Computed values

[rev-vdW-DF2] MoO2I* dissociation to MoO2* + I* at the (110) surface of molybdenum (remark: this method puts whole depositions too far uphill; a bond is so stretched that an adsorbate may be little more than its pieces): reaction energy relative to isolated adsorbed species, without coadsorbate interactions = -0.18 eV
[r²SCAN+rVV10] bare (0001) face of ruthenium, reaction [C2F3O2]* + Ru(tmm)(CO)3 → [C2F3O2]Ru(tmm)(CO)2* + CO (Ru(tmm)(CO)3 = tricarbonyl(trimethylenemethane)ruthenium) at a full inhibitor layer of CF3COOH (bound by CF3COOH → C2O2F3* + ½ H2; 6.3 per nm²), less one molecule per cell,, cell footprint 1.57 nm² (remark: not checked against measurements): energy change of reaction from isolated reactants to adsorbed products = 2.27 eV